DFT results

Q: What does DFT-r2SCAN give for PtCoO2 (R-3m) (delafossite structure, in shear on (0001) along [01-10], other stresses relaxed)?
A: The shear component of the Cauchy stress at an imposed shear strain of 38.5% is 33.0 GPa and the shear component of the Cauchy stress at an imposed shear strain of 42% is 20.7 GPa.

Q: What does RPBE give for MoP (P-6m2) (WC-type structure, in shear on (10-10) along [-12-10], other stresses relaxed)?
A: The shear component of the Cauchy stress at an imposed shear strain of 1.4% is 1.51 GPa, the shear component of the Cauchy stress at an imposed shear strain of 3.5% is 3.73 GPa, the shear component of the Cauchy stress at an imposed shear strain of 7% is 7.22 GPa, the shear component of the Cauchy stress at an imposed shear strain of 10.5% is 10.2 GPa, the shear component of the Cauchy stress at an imposed shear strain of 14% is 12.6 GPa and the shear component of the Cauchy stress at an imposed shear strain of 17.5% is 14.2 GPa.

Task: estimate the DFT-r2SCAN result for IrSi (Pnma) (MnP-type structure, axes b < a < c, in shear on (001) along [010], other stresses relaxed).
Answer: shear component of the Cauchy stress at an imposed shear strain of 14% 14.5 GPa and shear component of the Cauchy stress at an imposed shear strain of 17.5% 13.9 GPa

Q: What does DFT-PBEsol give for Ti2AlN (P63/mmc) (MAX-phase structure, in shear on (10-10) along [-12-10], other stresses relaxed)?
A: The shear component of the Cauchy stress at an imposed shear strain of 21% is 21.1 GPa, the shear component of the Cauchy stress at an imposed shear strain of 24.5% is 22.0 GPa, the shear component of the Cauchy stress at an imposed shear strain of 26.2% is 21.8 GPa and the shear component of the Cauchy stress at an imposed shear strain of 28% is 20.6 GPa.